First-principles data

Calculations on oxygen vacancy near the a-SiO$_2$/a-InGaZnO$_4$ interface (a-SiO$_2$ side of interface 2, d = 5.6 Å) with HISS (remark: one site in one model; one charge is only metastable; the same calculation in HSE06 missed its lab check) yield a transition level above valence band of amorphous InGaZnO4 (+2/+1) of 4.75 eV.
With r2SCAN meta-GGA, we obtain for wurtzite-type GaN with zinc substituted on 16.7% and hafnium on 16.7% of the cation sites ((0001)-oriented film at +2% epitaxial strain, biaxial, one Ga$_{32}$Zn$_8$Hf$_8$N$_{48}$ special quasirandom structure, uniform switching through the hexagonal layered (h-BN-type) phase) (remark: the same calculation in r2SCAN+rVV10 missed its lab check; real films switch at far lower fields) an intrinsic coercive field from the path's steepest slope (forward) of 24.7 MV/cm and an intrinsic coercive field from the path's steepest slope (backward) of 24.6 MV/cm.
Calculations on the gas-phase dissociative electron attachment e⁻ + LaCl2(NEtMe) → LaCl(NEtMe)⁻ + Cl with CCSD(T)//ωB97X-D3(BJ) (remark: not checked against measurements) yield a thermochemical threshold energy at 0 K of 4.27 eV.
With r2SCAN meta-GGA, we obtain for an O atom (bonded to 1 In, 1 Ga and 1 Zn; to 2 In, 1 Ga and 1 Zn without the defect; 3.21 Å from the defect) at an O vacancy (charge +2; the missing O was bonded to 1 In and 1 Ga; nearest metals In at 2.3 Å, Zn at 2.9 Å, Ga at 3.1 Å, In at 3.2 Å and In at 3.3 Å) in amorphous InGaZnO4 (cooled at 3 K/ps) (remark: not checked against measurements; a learned potential made the glass; includes a lasting rearrangement of the glass; without the cell's charged background, about 0.2 eV higher per unit of positive charge; with the core hole its sign may differ) an initial-state O 1s binding-energy shift (relative to its element's mean in the defect-free film) of 0.51 eV and an initial-state O 1s binding-energy shift (relative to the same atom without the defect) of -0.11 eV.
With r2SCAN meta-GGA, we obtain for polar orthorhombic (Pca21) Hf0.5Zr0.5O2 with Al on 3.12% of the cation sites, Gd on 3.12% of the cation sites and compensating vacancies on 1.56% of the O sites (stress-free, one quasi-random Hf15Zr15AlGdO63 cell) a mean static permittivity (at fixed strain) of 24.0, a static permittivity along the long axis a (at fixed strain) of 19.9, a static permittivity along b (at fixed strain) of 25.8 and a static permittivity along the polar axis c (at fixed strain) of 26.3.
Calculations on the gas-phase reaction HfCl3(OiPr) → HfHCl3 + Me2CO with transition-state theory on ωB97M-V (remark: not checked against measurements; the saddle lies below the separated products) yield a log10 of the high-pressure rate constant in s⁻¹ (400 °C) of -1.7.
Calculations on silicon at the sigma-3 (110) CSL twist boundary of body-centred cubic W (on the W site under the strongest compression, 1 solute/0.85 nm²) with r2SCAN meta-GGA (remark: this method missed its lab check) yield a segregation energy from a substitutional site in bulk W (negative if bound) of -0.03 eV.
With optB88-vdW//rev-vdW-DF2, we obtain for scission of surface-bound Ru(CH$_3$)Cl(CO)$_3$ into surface-bound RuCl(CO)$_3$ and CH$_3$ on the Al/Ru termination of RuAl(110) (remark: the same calculation in rev-vdW-DF2 missed its lab check) an activation barrier from the adsorbed reactant of 1.14 eV.
With r2SCAN meta-GGA, we obtain for indium at the nitrogen position in Nb$_2$N in P$\bar{3}$1m (most stable of the symmetry-inequivalent sites, chemical-potential limits from the pure elements or the onset of spontaneous vacancies, other compounds neglected) (remark: not checked against measurements) a solution energy (Nb-rich, In from bulk In) of 6.17 eV and a solution energy (N-rich, In from bulk In) of 9.32 eV.
Calculations on the reaction O-H* + Ti(NMe2)4 → O-Ti(NMe2)3* + HNMe2 (first ligand exchange) on hydroxylated bixbyite Y$_2$O$_3$(111) (3.1 bridging OH nm⁻²) (cell cross-section 1.94 nm² parallel to the surface) with RPBE//r2SCAN+rVV10 (remark: not checked against measurements) yield a reaction energy (from the separated reactants to the separated products) of -0.14 eV, a reaction energy (from the separated reactants to the adsorbed products, before desorption) of 0.05 eV and a desorption energy of the gaseous product of -0.19 eV.
Calculations on an Al/Cu-terminated θ-CuAl$_2$(101) slab with adsorbed N(CH$_3$)$_2$ (1.41 nm² of surface per periodic cell) with optB88-vdW//rev-vdW-DF2 (remark: not checked against measurements) yield a mean formation energy per adsorbate (0.7 per nm², against CH4(g), NH3(g) and H2(g)) of 0.70 eV, a mean formation energy per adsorbate (1.4 per nm², against CH4(g), NH3(g) and H2(g)) of 0.72 eV, a mean formation energy per adsorbate (2.1 per nm², against CH4(g), NH3(g) and H2(g)) of 0.77 eV, a mean formation energy per adsorbate (2.8 per nm², against CH4(g), NH3(g) and H2(g)) of 0.80 eV, a mean formation energy per adsorbate (3.6 per nm², against CH4(g), NH3(g) and H2(g)) of 0.88 eV and a mean formation energy per adsorbate (4.3 per nm², against CH4(g), NH3(g) and H2(g)) of 0.95 eV.
With r2SCAN+rVV10, we obtain for Si(OEt)4 adsorbed on GaN(0001), with NH2 on three in four of the top Ga atoms and NH3 on the rest (not dissociated, surface concentration 0.95E14 cm-2) (remark: the slab has an unscreened polarization field) a deformation energy of the surface of 0.02 eV, a deformation energy of the adsorbate of 0.10 eV, an interaction energy of the deformed adsorbate and surface of -0.96 eV and a nonlocal dispersion term of the adsorption energy of -0.61 eV.
Calculations on an O atom (bonded to 4 In; 3.02 Å from the defect) at an O vacancy (charge 0; the missing O was bonded to 4 In; nearest metals In at 2.0 Å, In at 2.2 Å, In at 2.5 Å, In at 2.5 Å and In at 3.4 Å) in amorphous In$_2$O$_3$ with LAK on r2SCAN geometries (remark: such values missed their lab check; a learned potential made the glass; it may ionize in a larger cell; the sign means little, as η is near 1) yield a quadrupole coupling C_Q of ¹⁷O of -1.88 MHz.
With r2SCAN meta-GGA, we obtain for an O atom (bonded to 4 In at 2.17 to 2.23 Å) in amorphous oxide of In and Zn in the atomic ratio 5:1 (sample 3, generated by quenching, no defect introduced) (remark: such values missed their lab check; a learned potential made the glass) a quadrupole coupling C_Q of ¹⁷O of 1.47 MHz and a field-gradient asymmetry η of 0.72.
Calculations on the reaction Si-O + CH3OH → Si-OCH3 + H-O of one molecule with one Si-O bond in a-Zn$_2$SiO$_4$ (one representative site: d(Si–O) = 1.66 Å, attacked Si neighbors 4 O, leaving O neighbors 2 Si + 1 Zn, ∠Si–O–X = 120°, 121° from this bond) with transition-state theory on r2SCAN+rVV10 (remark: not checked against measurements; a learned potential made the glass; other bonds change too; includes the molecule's move from another atom, where it may react more easily; a higher saddle may lie on the way; no tunnelling or back reaction) yield a log10 of the prefactor in s⁻¹ (including the zero-point term, 25 °C) of 14.2, a log10 of the prefactor in s⁻¹ (including the zero-point term, 400 °C) of 13.7 and a log10 of the prefactor in s⁻¹ (including the zero-point term, 900 °C) of 13.6.
Calculations on an In atom (neighbours O at 2.04, 2.10, 2.21, 2.21 and 2.27 Å; nearest metal Ga at 3.01 Å) in amorphous In-Ga-Zn oxide (In:Ga:Zn = 3:2:1) (defect-free, quenched sample 7) with LAK ΔSCF on r2SCAN geometries (remark: not checked against measurements; a learned potential made the glass) yield a core-level In 3d binding-energy shift (relative to its element's mean in the defect-free film) of 0.48 eV.
Calculations on ruthenium at the niobium position in NbAl$_3$ in I4/mmm with r2SCAN meta-GGA yield a Bader charge of Ru of -2.50 e, a magnetic moment of Ru of 0 μB, a relaxation volume of -5.6 Å³ and a shortest Ru-Al distance of 2.64 Å.
Calculations on a free-standing ($\bar{1}$11) slab of monoclinic (P21/c) HfO$_2$ with 6 cation layers (with 2 H2O taken up on each face, doped with 1 La for Hf and 1 interstitial H per 44 Å² cell, dopants in the outermost cation layer) with one-shot HSE06 on r2SCAN+rVV10 orbitals and geometries (remark: the same calculation in r2SCAN+rVV10 missed its lab check) yield a segregation energy from the film's middle (negative if favorable) of -1.757 eV per La.
Calculations on BH2 adsorbed on Rh(211) precovered with 1.7 hfac per nm² (1.78 nm² cell, hfac: hexafluoroacetylacetonate) with optB88-vdW//rev-vdW-DF2 (remark: the same calculation in rev-vdW-DF2 missed its lab check on clean surfaces; the layer has a lower arrangement that the search missed; the search may have missed a lower arrangement of the layer) yield a formation energy (against BH3(g) and H2(g)) of -2.26 eV.
With HSE06-D3(BJ)//r2SCAN+rVV10, we obtain for the reaction Zr(SCH3)3* + F* + CH3SH(g) → Zr(SCH3)4* + HF(g) at a top Zr atom (originally bonded to 6 F; already out on the surface, 6.4 Å from its lattice site) on fluorinated m-ZrO$_2$($\bar{1}$11) with 18.0 F/nm² (1.33 nm² cell of a rebuilt version of the surface) (remark: not checked against measurements; a state may be metastable; includes a rearrangement of the surface; the surface has many rebuilt forms, and lower ones may exist; the surface is metastable, as it has a lower form) a reaction energy of the ligand's uptake of 0.59 eV.
With DD-RSH-CAM, we obtain for interstitial Au in MgZnO2 in Pmc21 (an ordered alloy) (remark: a lower state may be missing; a charge may not be stable; this method missed its lab check on levels) a zero phonon line (electron capture at charge +2) of 4.46 eV, a relaxation energy (electron capture at charge +2) of 1.48 eV, an emission peak if radiative (electron capture at charge +2) of 2.98 eV and an emission width at 300 K (electron capture at charge +2) of 0.73 eV.
With HSE06 hybrid DFT, we obtain for a pair made of a substitutional phosphorus atom and a monovacancy in diamond-cubic Ge (at the measured lattice, charge 0, spin 1/2, about Cs symmetry, nucleus: Ge with 4 Ge at 2.44 to 2.48 Å, 2.48 Å from the atom with the most spin, mean of 2 alike) (remark: probably depends on the cell's size; sensitive to the k-mesh; rough, as it's sensitive to the k-mesh; the isotropic part lacks core polarization) a principal ⁷³Ge hyperfine value (smallest in size) of -3.26 MHz, a principal ⁷³Ge hyperfine value (middle in size) of -4.10 MHz and a principal ⁷³Ge hyperfine value (largest in size) of -11.0 MHz.
Calculations on an O atom (bonded to 2 In and 1 Ga at 1.85 to 2.16 Å) in amorphous oxide of In and Ga in the atomic ratio 2:1 (sample 6, generated by quenching, no defect introduced) with r2SCAN meta-GGA (remark: such values missed their lab check; a learned potential made the glass) yield a quadrupole coupling C_Q of ¹⁷O of 4.70 MHz and a field-gradient asymmetry η of 0.47.
With r2SCAN meta-GGA, we obtain for the F-43m phase of AlP with Te-for-P substitution at 6.25% of the P positions (doping level 1.5×10²¹ cm⁻³) (periodic charge-neutral doping, pristine r2SCAN lattice constants, SOC not included) (remark: not checked against measurements) a computed band gap of the undoped host of 1.933 eV.
With r2SCAN meta-GGA, we obtain for an O atom (bonded to 2 In and 2 Ga at 1.93 to 2.32 Å) (the lower in coupling of 2 such) in amorphous oxide of In and Ga in the atomic ratio 1:2 (sample 4, generated by quenching, no defect introduced) (remark: such values missed their lab check; a learned potential made the glass) a quadrupole coupling C_Q of ¹⁷O of 1.99 MHz and a field-gradient asymmetry η of 0.63.
Calculations on an ordered alloy formed by replacing 1 out of every 8 N atoms with F in TiN in Fm$\bar{3}$m (neutral Ti8N7F cell of symmetry Fm-3m, in tension along [100], other stresses relaxed) with r2SCAN meta-GGA yield a distance between the Ti-F neighbours that the load stretches most (at 12.5% tensile strain) of 2.718 Å, a distance between the Ti-F neighbours that the load stretches most (at 15% tensile strain) of 2.797 Å and a distance between the Ti-F neighbours that the load stretches most (at 17.5% tensile strain) of 2.877 Å.
With CCSD(T)//ωB97X-D3(BJ), we obtain for the oxidative addition PtCl2(CO)2(g) + SiHCl3(g) → PtH(SiCl3)Cl2(CO)2(g) (remark: the same calculation in ωB97M-V missed its lab check on transition metals' reaction enthalpies) a reaction enthalpy at 298 K of 26.3 kJ/mol.
Calculations on the protonolysis reaction Ti(NH$_2$)$_2$Cl$_2$(g) + NH$_3$(g) → Ti(NH$_2$)$_3$Cl(g) + HCl(g) with r2SCAN-D4//ωB97X-D3(BJ) (remark: the same calculation in ωB97M-V missed its lab check on activation energies; the saddle lies below the separated products) yield an activation enthalpy at 298 K (from separated reactants, singlet path) of 47.9 kJ/mol.
Calculations on the reaction Si-O + HBr → Si-Br + H-O of one molecule with one Si-O bond in Si$_{36}$O$_{75}$H$_6$ model of amorphous SiO$_2$ with a 1:6 OH-to-Si ratio (one site chosen for a low-lying TS, d(Si–O) = 1.64 Å, ∠Si–O–Si = 125°, 4 O on the attacked Si, 2 Si on the leaving O) with r2SCAN+rVV10 (remark: the glass is a bond-switching model; the highest of 2 saddles; rough, as the saddle's unstable mode wasn't resolved; a higher saddle may lie on the way) yield a zero-point correction to the transition-state energy (relative to the free gas and the empty glass) of 0.14 eV.
Calculations on an O atom (bonded to C, and to Cu of the surface; accepting an H bond from O) of intact adsorbed hexafluoroacetylacetone (enol) on clean Cu(100) surface (θ = 0.99 nm⁻²) with r2SCAN on r2SCAN+rVV10 geometries yield a Bader charge of O (ground state) of -1.18 e, a Bader charge of O (with the core hole, counting its charge) of -0.74 e and an adsorbate's gain of Bader electrons with the core hole (which overstates the charge transfer) of 0.64.
With r2SCAN-D4//ωB97X-D3(BJ), we obtain for the gas-phase dissociative electron attachment e⁻ + BH(tBu)2 → BH(tBu) + tBu⁻ (remark: not checked against measurements) a thermochemical threshold energy at 0 K of 3.78 eV.
Calculations on an F atom (in F4W; bonded to W, and to Al of the surface; one of 3 alike) of the adsorbed product of the step WF5* → WF4* + F* (earlier: WF6 dissociates at its bond to F) on clean Al(111) surface (θ = 0.91 nm⁻²) with RPBE ΔSCF on r2SCAN+rVV10 geometries (remark: not checked against measurements; not fully relaxed in its magnetic state; may be in another magnetic state; the product may have lower forms) yield a core-level F 1s binding-energy shift (relative to F bonded to W in gaseous WF6, after adding the adsorbate-free surface's work function) of -3.70 eV.